Calculated properties

At the r2SCAN+rVV10 level, HfO2 in the polar orthorhombic Pca2_1 structure with La replacing 6.25% and Gd replacing 6.25% of the cations, charge-balanced by vacancies on 3.12% of the O sites (fully relaxed, one Hf28La2Gd2O62 SQS, uniform switching through the tetragonal P4_2/nmc structure) (remark: includes an atom's hop to another site) shows a mean travel of the anions relative to the cations of 0.413 Å and an effective charge of an anion over its travel of -1.98 e.
According to r2SCAN+rVV10, gadolinium-doped Hf0.5Zr0.5O2 in the polar Pca2_1 phase, Gd on 6.25% of cation sites with compensating V_O on 1.56% of O sites ((001) thin film, in-plane biaxial strain 0%, one Hf15Zr15Gd2O63 quasirandom supercell, homogeneous ferroelectric switching along the polar/spacer layer-exchange path) has a mean travel of the anions relative to the cations of 0.533 Å and an effective charge of an anion over its travel of -1.96 e.
At the r2SCAN+rVV10 level, La-doped wurtzite Al0.75Sc0.25N with La on 16.7% of cation sites (zero stress, single Al28Sc12La8N48 SQS, homogeneous polarization switching via the nonpolar h-BN-like phase) shows a mean travel of the anions relative to the cations of 1.117 Å and an effective charge of an anion over its travel of -2.97 e.
According to r2SCAN+rVV10, Hf0.5Zr0.5O2:(Sc,Ta) in the polar Pca2₁ phase, on 12.5% and 12.5% of cation sites respectively (fully relaxed, one Hf12Zr12Sc4Ta4O64 SQS, uniform switching through the tetragonal P4_2/nmc structure) has a mean travel of the anions relative to the cations of 0.569 Å and an effective charge of an anion over its travel of -1.97 e.
At the r2SCAN+rVV10 level, wurtzite AlN with Be on 6.25% of the cation sites and compensating vacancies on 2.08% of the N sites (stress-free, one quasi-random Al45Be3N47 cell, uniform polarization reversal through the layered hexagonal structure) shows a mean travel of the anions relative to the cations of 1.151 Å and an effective charge of an anion over its travel of -2.97 e.
According to r2SCAN+rVV10, Pca2₁ ZrO2 with 12.5% Y on cation sites and 6.25% F on anion sites (zero stress, single Zr28Y4O60F4 SQS, homogeneous polarization switching via Pbcm, O ions crossing the cation planes) has a mean travel of the anions relative to the cations of 0.726 Å and an effective charge of an anion over its travel of -1.88 e.
At the r2SCAN+rVV10 level, polar orthorhombic (Pca21) HfO2 with Ce on 25% of the cation sites (stress-free, one quasi-random Hf24Ce8O64 cell, uniform polarization reversal with the polar and spacer layers swapping roles) shows a mean travel of the anions relative to the cations of 0.487 Å and an effective charge of an anion over its travel of -1.92 e.
At the r2SCAN+rVV10 level, wurtzite GaN with La on 16.7% of the cation sites (stress-free, one quasi-random Ga40La8N48 cell, uniform polarization reversal through the layered hexagonal structure) shows a mean travel of the anions relative to the cations of 1.278 Å and an effective charge of an anion over its travel of -2.98 e.
According to r2SCAN+rVV10, polar orthorhombic (Pca21) HfO2 with Zr on 50% of the cation sites (stress-free, one quasi-random Hf16Zr16O64 cell, uniform polarization reversal with the polar and spacer layers swapping roles) has a mean travel of the anions relative to the cations of 0.574 Å and an effective charge of an anion over its travel of -1.96 e.
According to r2SCAN+rVV10, polar orthorhombic (Pca21) ZrO2 with Ga on 3.12% of the cation sites and Nb on 3.12% of the cation sites (stress-free, one quasi-random Zr30GaNbO64 cell, uniform polarization reversal with oxygen crossing the cation planes, through Pbcm) has a mean travel of the anions relative to the cations of 0.722 Å and an effective charge of an anion over its travel of -2.02 e.
At the r2SCAN+rVV10 level, HfO2 in space group Pca2₁ (No. 29) ((101)-oriented film under +1% epitaxial (biaxial) strain, coherent switching by the shift-across (SA) path through Pbcm) shows a mean travel of the anions relative to the cations of 0.706 Å and an effective charge of an anion over its travel of -2.05 e.
According to r2SCAN+rVV10, scandium-doped Hf0.5Zr0.5O2 in the polar Pca2_1 phase, Sc on 12.5% of cation sites with compensating V_O on 3.12% of O sites (fully relaxed, one Hf14Zr14Sc4O62 SQS, uniform switching through the tetragonal P4_2/nmc structure) has a mean travel of the anions relative to the cations of 0.457 Å and an effective charge of an anion over its travel of -1.96 e.